Simulation summary

[DD-r2SCANH with spin-orbit coupling] Ti2TaO2N3 (Cmcm): excess of the least direct gap over the band gap by DD-r2SCANH = 0.07 eV
[DD-r2SCANH with spin-orbit coupling] Ac2O2Te (#164): excess of the least direct gap over the band gap by DD-r2SCANH = 0.12 eV
[DD-r2SCANH with spin-orbit coupling] Zn5S3F4 (#20): excess of the least direct gap over the band gap by DD-r2SCANH = 0.00 eV
[DD-r2SCANH with spin-orbit coupling] InAgBaSe3 (#63): excess of the least direct gap over the band gap by DD-r2SCANH = 0.00 eV
[DD-r2SCANH with spin-orbit coupling] SiSe2 (#14): excess of the least direct gap over the band gap by DD-r2SCANH = 0.16 eV
[DD-r2SCANH with spin-orbit coupling] YF3 (#165): excess of the least direct gap over the band gap by DD-r2SCANH = 0.00 eV
[DD-r2SCANH with spin-orbit coupling] CsYO2 (P63/mmc): excess of the least direct gap over the band gap by DD-r2SCANH = 0.29 eV
[DD-r2SCANH with spin-orbit coupling] ZnCd2MgS4 (#121): excess of the least direct gap over the band gap by DD-r2SCANH = 0.00 eV
[DD-r2SCANH with spin-orbit coupling] ZnLiRbS2 (#119): excess of the least direct gap over the band gap by DD-r2SCANH = 0.00 eV
[DD-r2SCANH with spin-orbit coupling] Mg4Se3S (I-42m): excess of the least direct gap over the band gap by DD-r2SCANH = 0.00 eV
[DD-r2SCANH] Al3O4(OH) (Cc): excess of the least direct gap over the band gap by DD-r2SCANH = 0.00 eV
[DD-r2SCANH with spin-orbit coupling] ThAgPO (R-3m): excess of the least direct gap over the band gap by DD-r2SCANH = 0.14 eV
[DD-r2SCANH with spin-orbit coupling] AlBe3CuO5 (#160): excess of the least direct gap over the band gap by DD-r2SCANH = 0.05 eV
[DD-r2SCANH with spin-orbit coupling] Ba3IF5 (#129): excess of the least direct gap over the band gap by DD-r2SCANH = 0.00 eV
[DD-r2SCANH with spin-orbit coupling] BiBO3 (P21/c): excess of the least direct gap over the band gap by DD-r2SCANH = 0.21 eV
[DD-r2SCANH with spin-orbit coupling] MgHgO2 (R-3m): excess of the least direct gap over the band gap by DD-r2SCANH = 0.54 eV